{"formula": "MoF₆ adsorbed on the clean La₂O₃(0001) surface of the hexagonal phase", "case": "0.83 intact molecules per nm²", "xc": "rev-vdW-DF2//r2SCAN+rVV10", "remark": "not checked against measurements; partly dissociated, with a bond stretched by over 18%; at best metastable, as a reacted form is lower in r2SCAN+rVV10; a bond of the surface opens", "E_ads (negative for stable adsorption) [eV]": -2.49}
{"formula": "a Ge dangling bond (backed by two Ge and one Si) near the interface of SiO2 on relaxed Si0.25Ge0.75(001)", "case": "0.5 Å into the Si0.25Ge0.75 from interface 2, total charge 0, reaction: Ge• + H2O → Ge-OH + H", "xc": "LC-ωPBE", "remark": "one path at one site in one model; the bonds that change differ from those named; the released atom ends up bonded, not free; may include a change elsewhere in the stack; not checked against measurements", "relative energy of the transition state (zero: separated neutral dangling bond and H₂O gas molecule) [eV]": 1.22, "E_FS relative to neutral DB + H₂O(g) [eV]": 0.10}
{"formula": "a free-standing (001) film of 6 cation layers cut from monoclinic (P21/c) Hf0.5Zr0.5O2", "case": "Hf and Zr in alternate planes, 2×1 cell, bare, doped with 1 La for Hf and 1 interstitial H per 53 Å² cell, dopants in the second cation layer at the face with the lower vacuum level before doping", "xc": "r2SCAN+rVV10", "remark": "this method missed its lab check; includes a move of the H to the surface", "segregation energy, E(La at site) − E(La at slab centre) [eV per La]": -0.158}
{"formula": "H-containing amorphous SiOCN (11 at.% H, simulated as Si₄₀O₄₀N₁₈C₁₀H₁₄)", "case": "reaction Si-N + H2S → Si-SH + H-N of one molecule with one Si-N bond, at one 1.72 Å bond picked for a low transition state, with the attacked Si bonded to 1 O and 3 N, and the leaving N to 1 H and 2 Si at angles of 116° and 116° to the bond, in the product", "xc": "r2SCAN+rVV10", "remark": "the glass is a bond-switching model; the attacked bond doesn't fully break", "Bader charge on Si at the site of attack [e]": 3.06, "AIM charge on the departing nitrogen atom [e]": -1.70, "Bader charge of the sulfur from the molecule [e]": -0.66, "partial charge (Bader) on the transferred H [e]": 0.46}
{"formula": "orthorhombic antipolar Hf₀.₅Zr₀.₅O₂ (space group No. 61, Pbca) containing erbium on 6.25% of its cation sites and charge-balancing oxygen vacancies on 1.56% of its O sites", "case": "epitaxial constraint: polar phase (001), biaxial strain -2%, orientation of lowest energy for this phase, 1 SQS, Hf₁₅Zr₁₅Er₂O₆₃", "xc": "r2SCAN", "remark": "not checked against measurements", "relative energy with respect to the ferroelectric Pca2_1 film [meV per formula unit]": -39.2}
{"formula": "two-dimensional PbSe monolayer with the SnS-type lattice", "case": "relaxed from a polar start", "xc": "HSE06 on r2SCAN+rVV10 geometries", "remark": "not checked against measurements; it has no polar well", "valence band maximum relative to the vacuum above, at 0.83 of the way from Γ to X [eV]": -4.735, "vacuum-aligned CBM at fractional position 0.89 along Γ→Y (top-side vacuum reference) [eV]": -2.876}
{"formula": "otherwise clean InAs(001)-β2(2×4)", "case": "reaction C2H5* + H* → C2H6(g) (recombinative desorption) at a threefold atom at the trench's edge and the dimer atom that it bears (In-C2H5 and As-H), 2.96 nm² cell", "xc": "transition-state theory on RPBE//r2SCAN+rVV10", "remark": "r2SCAN+rVV10 missed its lab check on barriers; a higher saddle may lie on the way", "log10 k (k in s⁻¹) at 400 °C": 1.6, "log10 k (k in s⁻¹) at 550 °C": 3.7, "log10 k (k in s⁻¹) at 700 °C": 5.1}
{"formula": "a-In–Ga–Zn–O with cation ratio In:Ga:Zn = 4:1:1", "case": "O atom (bonded to 4 In at 2.09 to 2.15 Å), pristine, quenched model 7", "xc": "HSE06 on r2SCAN geometries", "remark": "such values missed their lab check; a learned potential made the glass", "NQCC C_Q for ¹⁷O [MHz]": 1.71}
{"formula": "Ge(100)-(2×1) with every dimer capped by one OH and one H, the OH groups aligned on one side of the row", "case": "Cl atom (bonded to Mo; one of 2 alike) of intact adsorbed MoO2Cl2, adsorbed at a surface density of 0.78 × 10¹⁴ per cm²", "xc": "r2SCAN ΔSCF on r2SCAN+rVV10 geometries", "remark": "not checked against measurements; less sure, as electrons probably drifted into a level that the hole pulls down", "Cl 2p3/2 binding energy shift relative to Cl bonded to Mo in gas-phase MoO₂Cl₂ [eV]": -2.97, "screening contribution to the Cl 2p3/2 binding energy shift with respect to Cl bound to Mo in gaseous MoO₂Cl₂ [eV]": -1.71}
{"formula": "hexagonal GaN", "case": "fluorine–manganese defect pair (F_N–Mn_Ga), charge +2, spin 2, about Cs symmetry, nucleus: Ga with 4 N at 1.94 to 1.98 Å, 3.14 Å from the atom with the most spin, mean of 2 alike", "xc": "HSE06", "nuclear quadrupole coupling constant (NQCC) of gallium-69 [MHz]": 10.4, "η_Q": 0.37, "spin density integrated over the atom's Voronoi cell [electrons]": 0.009, "atomic s spin population ρ_s (PAW sphere) [electrons]": 0.004, "p-projected spin magnetization within the atom's PAW sphere [electrons]": 0.007}
{"formula": "rutile GeO₂", "case": "gallium–silicon defect pair (Ga_Ge–Si_Ge), charge 0, spin 1/2, about Cs symmetry, nucleus: Ga with 6 O at 1.89 to 2.08 Å, part of the defect, 2.08 Å from the atom with the most spin", "xc": "r2SCAN on HSE06 geometries", "remark": "the isotropic part lacks core polarization; in a test radical the isotropic part was over 25% off the all-electron value", "isotropic hyperfine parameter a(⁶⁹Ga) [MHz]": -33.7, "b(⁶⁹Ga) (axial hf term, A∥ = a + 2b) [MHz]": -0.65}
{"formula": "inward diffusion of F at the W(110) surface", "case": "the most weakly bound atom of an adsorbed layer of 10.5 F atoms/nm² (6 per cell), with the others left on the surface, from its most stable site up to 2.15 Å deep to that 2.15 to 4.3 Å deep", "xc": "rev-vdW-DF2", "remark": "not checked against measurements; the saddle leads to a state with another adatom moved; not the effective barrier, as the route passes a lower minimum that would trap the atom", "saddle-point energy relative to the initial site, ZPE not included [eV]": 1.78}
{"formula": "Si-N bond breaking by H2O (H₃PO₄-assisted, aqueous, Si3N4 cluster model Si(NH₂)₃-N(SiH₃)₂)", "case": "explicit solvation by 3 further H2O, 1 mol dm⁻³ etchant, by an associative mechanism", "xc": "ωB97M-V/SMD//B3LYP-D4", "remark": "this method missed its lab check", "electronic energy of the sixth intermediate relative to the separated reactants (adduct) [kJ/mol]": -146.8, "electronic energy of the seventh transition state relative to the separated reactants (Si-N breaks) [kJ/mol]": -111.2}
{"formula": "gaseous PdO", "case": "name: palladium monoxide", "xc": "binary-encounter-Bethe (BEB) theory on G0W0 levels//ωB97X-D3(BJ)", "remark": "not checked against measurements", "peak electron-impact total ionization cross section (TICS) [Å²]": 8.56, "position of the maximum in the electron ionisation cross-section [eV]": 84}
{"formula": "hexagonal HfB₂", "sg": "P6/mmm, No. 191", "case": "migration of the platinum interstitial", "xc": "optB86b-vdW on r2SCAN geometries", "remark": "not checked against measurements", "E_m in the (001) plane [eV]": 4.51, "upper-bound activation energy for migration in three dimensions [eV]": 4.76, "energy of the true interstitial relative to the lowest-energy configuration, in which it occupies a host site [eV]": 4.14, "direct interstitial hopping barrier (no intermediate substitutional configuration) [eV]": 0.36}
{"formula": "hydroxylated α-cristobalite SiO₂(101) (single silanols, 4.9 OH/nm²)", "case": "band of the Si-O stretch of OH bonded to Si (mixed with the motion of the slab's own bonds; bend of OH bonded to Si; 6 modes per cell) at the reacting site after the step O-SiMe3* + WF6 → O-WF5* + SiMe3F (earlier: SiMe3(NMe2) binds at O-H and loses NMe2 as HNMe2), in-plane cell area of 1.6 nm²", "xc": "r2SCAN+rVV10", "remark": "such values missed their lab check in r2SCAN+rVV10; the product may have lower forms", "intensity-weighted mean harmonic frequency [cm⁻¹]": 970, "harmonic freq. (deuterated, H → D) [cm⁻¹]": 943}
{"formula": "added silver atom in sp²-hybridized amorphous BN", "case": "E_F − E_VBM = E_g/2", "xc": "r2SCAN+rVV10 on r2SCAN geometries", "remark": "not checked against measurements; the glass is a bond-switching model; the cell was lower at charge 0, which isn't counted", "preferred charge state [e]": 1}
{"formula": "W diffusion in the fcc Rh matrix, away from grain boundaries", "xc": "RPBE", "remark": "the same calculation in r2SCAN missed its lab check", "energy of W in the substitutional position above its ground-state configuration there [eV]": 0.00, "ΔE(W_Rh–V_Rh) vs. the lowest-energy W configuration there [eV]": 1.62}
{"formula": "monoclinic ordered Sc₀.₁₂₅Al₀.₈₇₅N", "sg": "Cm, No. 8", "case": "nitrogen-site bromine (Br_N), alloy with ordered site occupancy, 2a crystallographic site with 4 adjacent aluminum atoms, 1.94 Å away on average", "xc": "r2SCAN with HSE06 band edges + a polaron self-interaction correction", "no-phonon line energy for hole trapping by the defect in charge state +1 [eV]": 4.54, "lattice relaxation energy for hole capture by the +1 charge state [eV]": 0.68, "average phonon energy ⟨ħω⟩ for hole trapping at a defect of charge +1 [meV]": 84, "lower bound on the electron–phonon coupling strength (Huang–Rhys S) for hole capture at defect charge +1": 8.1, "classical hole capture barrier (q = +1) [eV]": 5.47, "FWHM at 300 K of the luminescence from hole capture by a centre of charge +1 [eV]": 0.59}
{"formula": "Ge-H bond oxidation of GeH₃-H by H₂O₂/HF in water", "case": "3 additional explicit water molecules, 1 M preassociated etchant, single-step oxidation", "xc": "PBE0-D3(BJ)/SMD//B3LYP-D4", "remark": "this method missed its lab check", "ΔG_RC relative to isolated reactants (T = 25 °C) [kJ mol⁻¹]": 21.4, "transition-state free energy relative to infinitely separated reactants at 25 °C (Ge–O and H–O bonds form as Ge–H and O–O bonds break) [kJ mol⁻¹]": 122.3, "Gibbs free energy of the product complex relative to the separated reactants at 25 °C [kJ mol⁻¹]": -346.7}
{"formula": "perovskite CaTiO₃ with 1 In_Ti and 1 Nb_Ti substitutions in 8 formula units", "case": "minimum-energy configuration among those sampled, fully optimized, P1 symmetry, a ≤ b ≤ c in pseudocubic notation", "xc": "PBEsol", "remark": "not checked against measurements; includes local shifts around the defects", "mean Ti polar displacement ⟨u_a⟩ [Å]": 0.023, "mean Ti polar displacement along the b axis [Å]": 0.052, "polar displacement parallel to c averaged over titanium sites [Å]": 0.075}
{"formula": "alpha-Al2O3", "sg": "R-3c", "case": "Zn on Al's site next to Zn on Al's site, charge +1, spin 3/2, about C1 symmetry, nucleus: O with 3 Al at 1.85 to 1.97 Å and 1 Zn at 2.07 Å, 2.69 Å from the atom with the most spin", "xc": "r2SCAN on HSE06 geometries", "remark": "the ground state is unsure", "¹⁷O nuclear quadrupole coupling e²Qq/h [MHz]": -3.44, "spin density integrated over the atom's Voronoi cell [electrons]": 0.194}
{"formula": "amorphous In-Ga-Zn oxide (In:Ga:Zn = 10:1:1)", "case": "O atom (neighbours In at 2.13 Å (which has 4 O), In at 2.21 Å (5 O), In at 2.38 Å (6 O), In at 2.40 Å (5 O); 2.5 Å from the defect) at an O vacancy (charge +2; the missing O was bonded to 4 In; nearest metals In at 2.3 Å, In at 2.5 Å, In at 2.5 Å, In at 3.1 Å and In at 3.6 Å), 1 eV broadening, energy scale calibrated to ZnO's measured peak", "xc": "LAK with a full core hole on r2SCAN geometries", "remark": "not checked against measurements; a learned potential made the glass", "O K-edge XAS peak cross-section (1st of 3 peaks) [Mb]": 0.99, "maximum cross-section σ_max of O K-edge absorption peak 2 of 3 [Mb]": 0.89, "O K-edge XANES peak cross-section (peak 3 of 3) [Mb]": 0.71}
{"formula": "6-cation-layer rutile (P42/mnm) TiO₂(110) slab in vacuum", "case": "2×1 cell, bare, 2 La on Ti sites and 1 O vacancy per 38 Å² cell, dopants in the outermost cation layer", "xc": "LDA on r2SCAN+rVV10 geometries", "remark": "the same calculation in r2SCAN+rVV10 missed its lab check", "segregation energy, E(La at site) − E(La at slab centre) [eV per La]": -0.440}
{"formula": "Si2N2O", "sg": "Cmc21", "case": "C on N's site next to N on O's site, in its lowest form at each charge", "xc": "DD-r2SCAN", "remark": "the supercell may bias an open shell's anisotropy; not checked against measurements", "lowest principal elastic dipole moment at charge +1 and E_F = E_v (positive sign: defect expands the lattice) [eV]": -21.4, "elastic dipole P_mid (intermediate eigenvalue, positive for outward expansion of the crystal), charge +1, E_F = VBM [eV]": -0.7, "P_1 in the +1 charge state for E_F = E_v (elastic dipole principal values ordered P_1 ≥ P_2 ≥ P_3, positive for dilatation of the crystal) [eV]": 10.0}
{"formula": "monolayer boron phosphide on a polar monolayer of α-In2Se3-type Ga2Se3", "case": "2×2 on √3×√3 cells, rotated by 30°, the polar layer strained to fit, the polar layer's dipole towards boron phosphide, which lies on its fourfold side", "xc": "r2SCAN+rVV10", "remark": "not checked against measurements", "valence band maximum relative to the vacuum above (at 0.41 of the way from Γ to K in the supercell's folded zone) [eV]": -4.785, "contribution of layer 1 from the bottom to the valence band maximum [%]": 100, "contribution of layer 2 from the bottom to the valence band maximum [%]": 0.00, "conduction band minimum relative to the vacuum above (at K in the supercell's folded zone) [eV]": -4.247, "share of the CBM partial charge density in layer 1 from the bottom [%]": 3, "share of the CBM partial charge density in layer 2 from the bottom [%]": 97}
{"formula": "amorphous In-Zn mixed oxide with a molar In-to-Zn ratio of 1:1", "case": "O atom (bonded to 1 In and 2 Zn; 1.91 Å from the defect) at interstitial H (charge -1; as a hydroxyl; nearest metals Zn at 2.5 Å, Zn at 2.5 Å, In at 2.6 Å, In at 2.9 Å and In at 3.1 Å)", "xc": "r2SCAN", "remark": "not checked against measurements; a learned potential made the glass; it may ionize in a larger cell; metals trap two of the electrons, and in HSE06 such forms are almost never as stable as charge +1; includes a lasting rearrangement of the glass; without the cell's charged background, about 0.2 eV higher per unit of positive charge; with the core hole its sign may differ", "initial-state O 1s binding energy relative to the average for oxygen in the defect-free film [eV]": -0.09, "initial-state O 1s core-level binding energy shift relative to the same atom in the defect-free structure [eV]": 0.05}
{"formula": "amorphous Ga-Zn oxide (Ga:Zn = 2:1)", "case": "O atom (bonded to 1 Ga and 2 Zn; 2.30 Å from the defect) at an O vacancy (charge +2; the missing O was bonded to 2 Ga and 2 Zn; nearest metals Ga at 2.2 Å, Zn at 2.4 Å, Ga at 2.4 Å, Zn at 2.7 Å and Zn at 2.8 Å)", "xc": "HSE06 on r2SCAN geometries", "remark": "such values missed their lab check; a learned potential made the glass", "NQCC C_Q for ¹⁷O [MHz]": 5.57}
{"formula": "interstitial C near the nitrided SiO₂/4H-SiC(112̄0) interface", "case": "a-SiO₂, distance to interface 2 = 5.3 Å, q = +2: bonds to 1 O + 1 Si, q = -1: bonds to 1 O + 2 Si", "xc": "HSE06", "remark": "one site in one model; includes a wider rearrangement of the stack; this method missed its lab check; includes rebonding", "mass-weighted displacement ΔQ between charge states +2 and 0 [amu^½ Å]": 9.8}
{"formula": "diamond cubic Si", "case": "platinum–fluorine defect pair (Pt_Si–Fᵢ), lowest-energy configuration for each charge state", "xc": "HSE06", "formation enthalpy change ΔH_f of the defect (q = -1, E_F = E_VBM) at -1.5% hydrostatic volumetric strain [meV]": 52, "formation enthalpy change ΔH_f of the defect (q = -1, E_F = E_VBM) at +1.5% hydrostatic volumetric strain [meV]": -55, "change in defect formation energy at -2% biaxial strain in the (001) plane, most favorable orientation, charge state -1, Fermi level at the VBM [meV]": -313, "change in defect formation energy at +2% biaxial strain in the (001) plane, most favorable orientation, charge state -1, Fermi level at the VBM [meV]": -470, "strain-induced shift in formation energy for the lowest-energy defect orientation, uniaxial stress along [110], -1% strain, q = -1, E_F = E_VBM [meV]": -189, "strain-induced shift in formation energy for the lowest-energy defect orientation, uniaxial stress along [110], +1% strain, q = -1, E_F = E_VBM [meV]": -161}
{"formula": "deposition of molybdenum on Mo(321) by thermal ALD cycles of MoO₂(CH3COCHCOCH3)2/Al(CH₃)₃", "case": "doses: 10 Pa for 2 s then 100 Pa for 10 s, with 5 s purges, acac: acetylacetonate", "xc": "a mean-field microkinetic model on r2SCAN+rVV10//rev-vdW-DF2 (worse than guessing on published processes)", "remark": "this model missed its lab check; every site acts as a step edge in the model; the precursor already loosens a ligand as it lands; the model has no sink for the precursor's carbon, so any that stays limits growth; saturation is unsure, as dense layers rebuild the surface; no growth of Mo, with solid C favoured; that may be false, as this functional puts deposition too far uphill", "net GPC (Mo, 100 °C) [atoms/nm²]": 0.00, "net GPC (Mo, 400 °C) [atoms/nm²]": 0.00}
{"formula": "SiGe (F-43m) with O on 6.25% of the Si sites (1.5×10²¹ cm⁻³)", "case": "ordered alloy, periodic array of neutral dopants, at the undoped r2SCAN lattice, site symmetry mm2, no spin-orbit coupling", "xc": "r2SCAN", "remark": "not checked against measurements; the host is distorted throughout the cell; another form is close in energy, and other methods may prefer it; its carriers are neither clearly free nor bound", "shift on doping of the fourth-lowest level into which the valence band edge splits [eV]": 0.717, "spectral weight of the fourth-lowest level into which the valence band edge splits [%]": 15}